Task: estimate the r²SCAN + SOC result for triclinic C9H10BrIO [P-1].
Answer: valence spin splitting 0.00 meV, valence spin splitting coefficient α 0.00 eV Å, conduction spin splitting 0.00 meV and conduction spin splitting coefficient α 0.00 eV Å

Task: estimate the DFT-r2SCAN result for orthorhombic TiNb2Ir3 [Cmmm].
Answer: interband ε2 (0.5 eV) 64, interband ε2 (0.75 eV) 49, interband ε2 (1 eV) 33, interband ε2 (1.25 eV) 13, interband ε2 (1.5 eV) 16 and interband ε2 (2 eV) 27

Q: What does DFT-r2SCAN give for Rb4Bi2O5 [Cm]?
A: The energy above hull is 30 meV/atom, the cohesive energy is 3.42 eV/atom, the density is 5.15 g/cm³ and the formation energy with spin-orbit coupling is -1.384 eV/atom.

Q: What does DFT-r2SCAN give for orthorhombic SrPdPtIn5 [Imm2]?
A: The electrons per atom (filled shells, Pd 4d) is 9.4, the band centre from the Fermi level (filled shells, Pd 4d) is -3.37 eV, the electrons per atom (filled shells, Pt 5d) is 9.1, the band centre from the Fermi level (filled shells, Pt 5d) is -3.41 eV, the electrons per atom (filled shells, In 5s) is 1.1 and the band centre from the Fermi level (filled shells, In 5s) is -5.71 eV.

Q: What does DFT-r2SCAN give for ScNi3CuB [P6/mmm]?
A: The field gradient Vzz (Ni) is -3.43 ×10²¹ V/m², the field gradient's asymmetry (Ni) is 0.10, the quadrupole coupling size (Ni) is 13.4 MHz, the highest NQR line (Ni) is 6.73 MHz, the field gradient Vzz (Cu) is -4.35 ×10²¹ V/m² and the field gradient's asymmetry (Cu) is 0.00.

Q: What does r²SCAN+rVV10 give for orthorhombic RbK2GaAs2 [Ibam]?
A: The electron density of states mass is 0.15 m_e, the effective density of conduction states at 300 K is 1.5e+18 per cm³, the distance to the next conduction band is 1.20 eV, the hole mass is 1.4 m_e, the hole density of states mass is 2.2 m_e and the effective density of valence states at 300 K is 8.4e+19 per cm³.

Q: What does DFT-r2SCAN give for tetragonal Ti4Rh3Zn [P4/mmm]?
A: The absorption of a small sphere in water (400 to 700 nm) is 12 μm²/μm³ and the absorption of a small sphere in water (700 to 1350 nm) is 5.1 μm²/μm³.

Q: What does r²SCAN+rVV10 give for tetragonal ordered Mg0.5Cd0.5InCl3 [P4mm]?
A: The formation energy is -1.46 eV per atom.

Q: What does DFT-r2SCAN give for monoclinic Tl2Ti2O5 [C2/m]?
A: The electron density of states mass is 0.89 m_e, the effective density of conduction states at 300 K is 2.1e+19 per cm³, the distance to the next conduction band is 0.78 eV, the hole mass is 1.9 m_e, the hole density of states mass is 5.3 m_e and the effective density of valence states at 300 K is 3.1e+20 per cm³.

Q: What does DFT-r2SCAN give for monoclinic Y2GeO5 [C2/c]?
A: The electron density of states mass is 0.48 m_e, the effective density of conduction states at 300 K is 8.3e+18 per cm³, the distance to the next conduction band is 1.04 eV, the hole mass is 4.0 m_e, the hole density of states mass is 7.3 m_e and the effective density of valence states at 300 K is 4.9e+20 per cm³.

Q: What does DFT-r2SCAN give for monoclinic V2RuIr [P21/m] (remark: metallic, and in good metals electrons carry most of the heat)?
A: The bulk over shear modulus is 2.58, the longitudinal sound speed is 5.77 km/s, the transverse sound speed is 2.92 km/s, the mean sound speed is 3.27 km/s, the Debye temperature is 408 K and the minimum lattice thermal conductivity is 1.1 W/(m K).

Task: estimate the r²SCAN+rVV10 result for C6H10N3O11P2Tb [C2/c].
Answer: electrons per atom (filled shells, O 2p) 4.8, band centre from the valence band top (filled shells, O 2p) -3.04 eV, electrons per atom (filled shells, N 2p) 2.6, band centre from the valence band top (filled shells, N 2p) -5.49 eV, electrons per atom (filled shells, H 1s) 0.6 and band centre from the valence band top (filled shells, H 1s) -5.23 eV

Q: What does DFT-r2SCAN give for Ca2Rh4Sb3As [P-4m2]?
A: The quadrupole coupling size (As) is 73.7 MHz and the highest NQR line (As) is 36.9 MHz.

Q: What does r²SCAN+rVV10 give for monoclinic NbNi2TeSe2 [P21/m]?
A: The formation energy is -0.57 eV per atom.

Task: estimate the DFT-r2SCAN result for monoclinic Mn3Pd2Au6 [C2/m].
Answer: states at the Fermi level 0.28 per eV per atom

Task: estimate the DFT-r2SCAN result for Ti6Ir5Pt [C2/m].
Answer: states at the Fermi level per eV per atom of its element (Ti 3d) 0.77, states at the Fermi level per eV per atom of its element (Ir 5d) 0.25 and states at the Fermi level per eV per atom of its element (Pt 5d) 0.16